In-Ga-Zn oxide (amorphous, 2:3:1 metal atomic ratio), 11 O atoms (those within 4 Å of the defect) at an O vacancy (charge +2; the missing O was bonded to 1 In and 2 Ga; nearest metals Ga at 2.4 Å, In at 2.5 Å, Ga at 3.4 Å, In at 3.4 Å and Ga at 3.4 Å) | r2SCAN (remark: not checked against measurements; a learned potential made the glass; includes a lasting rearrangement of the glass; without the cell's charged background, about 0.2 eV higher per unit of positive charge) | average initial-state O 1s BE shift vs. the same atoms in the defect-free cell 0.12 eV
In-Ga-Zn oxide (amorphous, 1:2:1 metal atomic ratio), 14 non-hydroxyl O atoms (those within 4 Å of the defect) at interstitial H (charge -1; as a hydroxyl; nearest metals In at 2.7 Å, In at 2.9 Å, Ga at 3.1 Å, Ga at 3.2 Å and In at 3.2 Å) | r2SCAN (remark: not checked against measurements; a learned potential made the glass; metals trap two of the electrons, and in HSE06 such forms are almost never as stable as charge +1; includes a lasting rearrangement of the glass; without the cell's charged background, about 0.2 eV higher per unit of positive charge) | average initial-state O 1s BE shift vs. the same atoms in the defect-free cell -0.21 eV
In-Ga-Zn oxide (amorphous, 10:1:1 metal atomic ratio), 18 O atoms (those within 4 Å of the defect) at an O vacancy with one H 2.1 Å away (charge -1; as H on metal; the missing O was bonded to 3 In and 1 Zn; the metals nearest to the vacant site are In at 1.6 Å, In at 1.8 Å, Zn at 2.4 Å, In at 2.8 Å and In at 3.5 Å) | r2SCAN (remark: not checked against measurements; a learned potential made the glass; it may ionize in a larger cell; metals trap two of the electrons, and in HSE06 such forms are almost never as stable as charge +1; without the cell's charged background, about 0.2 eV higher per unit of positive charge) | average initial-state O 1s BE shift vs. the same atoms in the defect-free cell 0.01 eV
amorphous Ga-Zn mixed oxide with a molar Ga-to-Zn ratio of 1:1, 11 O atoms (those within 4 Å of the defect) at an O vacancy (charge 0; the missing O was bonded to 1 Ga and 2 Zn; nearest metals Zn at 1.4 Å, Ga at 1.7 Å, Zn at 1.9 Å, Ga at 3.1 Å and Ga at 3.4 Å) | r2SCAN (remark: not checked against measurements; a learned potential made the glass) | average initial-state O 1s BE shift vs. the same atoms in the defect-free cell -0.09 eV